Calculated properties

When Nb₂RuCo₃ (R3̄m) is calculated with RPA@r²SCAN, the E_f is -0.10 eV/atom.
When In2B2N3Sb (Imm2) is calculated with PET-OMat-S (machine-learned potential), the E_f is 0.11 eV/atom.
When Sn3PbTe4 (Pm-3m) is calculated with MACE-MPA-0 (machine-learned potential), the E_f is -0.34 eV/atom.
When BaGa₂HfO₆ (P4/mmm) is calculated with r²SCAN, the E_f is -2.47 eV/atom.
When PbHgSe₂ (P3̄m1) is calculated with PET-OMAD-S (machine-learned potential), the E_f is -0.27 eV/atom.
We ran HSE on Mg2BO3F (R-3c) and found that its E_f is -2.92 eV/atom.
When SrCaTi2O6 (I-42m) is calculated with r²SCAN+rVV10 (remark: doubtful: it includes the strain energy of another functional's geometry), the E_f is -3.54 eV/atom.
When Sc₃CuZn₂CdSi₂ (Amm2) is calculated with PET-MAD-S 1.6 (machine-learned potential), the E_f is -0.58 eV/atom.
When Cd₆SnSSe₆ (R3m) is calculated with r²SCAN, the E_f is -0.63 eV/atom.
We ran AM05 on Y2ZrP3 (P-3m1) (remark: doubtful: it includes the strain energy of another functional's geometry) and found that its E_f is -1.61 eV/atom.
When ordered Ta₀.₅Nb₀.₅Pt₂ (P3̄m1) is calculated with AM05 (remark: doubtful: it includes the strain energy of another functional's geometry), the E_f is -0.25 eV/atom.
When Pb₃Mg₂S₅ (C2/m) is calculated with HSE, the E_f is -0.87 eV/atom.
When Nb₄CrMoB₄ (P4/m) is calculated with r²SCAN (remark: doubtful: it includes the strain energy of another functional's geometry), the E_f is -0.68 eV/atom.
When Nb₂Co₄Al₃ (P3̄m1) is calculated with DFT-LDA (remark: doubtful), the E_f is -0.37 eV/atom.
When RuCo4Al5 (P4/mmm) is calculated with PET-OMat-S (machine-learned potential), the E_f is -0.61 eV/atom.
We ran DFT-LDA on AlGaS2 (Cm) (remark: doubtful: it includes the strain energy of another functional's geometry) and found that its E_f is -0.85 eV/atom.
We ran MACE-MPA-0 (machine-learned potential) on Mo3IrPtAl3 (P3) (P3 order with 50% unlike pairs) and found that its E_f is -0.30 eV/atom.
When Al₃Se₃S (R3̄m) is calculated with r²SCAN, the E_f is -0.87 eV/atom.
We ran r²SCAN on Fe₇Co₂ (P3̄m1) (remark: doubtful: it includes the strain energy of another functional's geometry) and found that its E_f is -0.09 eV/atom.
We ran r²SCAN+rVV10 on MnRu2PdCo2 (P4mm) (remark: not the ground state; doubtful: it relaxed to a cell whose proportions differ from the given one's by over 8%) and found that its E_f is 0.06 eV/atom.
When NbMnSe5 (P21/m) is calculated with BEEF-vdW (remark: not the ground state; doubtful: it includes the strain energy of another functional's geometry), the E_f is -0.55 eV/atom.
We ran PET-OMat-S (machine-learned potential) on ZrNbRu₂Co₂ (Imm2) and found that its E_f is -0.21 eV/atom.
When Be₂Si₂P₃As (C2) is calculated with DFT-LDA, the E_f is -0.35 eV/atom.
We ran r²SCAN on Pt₂Ni₂AgRu₃ (P1) and found that its E_f is 0.21 eV/atom.
When TaRh2Al (P4/mmm) is calculated with GGA-PBEsol, the E_f is -0.81 eV/atom.
We ran SCAN on AlMoN₂ (P3̄m1) (remark: doubtful: it includes the strain energy of another functional's geometry) and found that its E_f is -0.87 eV/atom.
When Ti₃Ni (I4/mmm) is calculated with PET-OMat-S (machine-learned potential), the E_f is -0.09 eV/atom.
When NaBiTi₂O₆ (C2/m) is calculated with HSE, the E_f is -2.47 eV/atom.
When SrIn2SnO6 (R-3) is calculated with DFT-LDA (remark: doubtful: it includes the strain energy of another functional's geometry), the E_f is -2.21 eV/atom.
When W₅S₈ (C2/m) is calculated with GGA-PBEsol, the E_f is -0.61 eV/atom.
When ordered InAs₀.₅Sb₀.₅ (P4/nmm) (geometry optimized from Pmmn) is calculated with HSE (remark: doubtful: it includes the strain energy of another functional's geometry), the E_f is -0.03 eV/atom.
We ran DFT-LDA on V₃Al (P4/mmm) (remark: doubtful: it includes the strain energy of another functional's geometry) and found that its E_f is -0.09 eV/atom.